Computed values

We ran hybrid DFT (HSE06) on La3Y2LuSb3Bi3 in #8 and found that its cell volume per atom is 32.8 Å3/atom.